Calculated properties

1. Mg$_{4}$SeTe$_{3}$ (P3m1, #156), +1% biaxial strain in the (0001) plane, other dimensions held: HSE06@PBE computed band gap 2.7 eV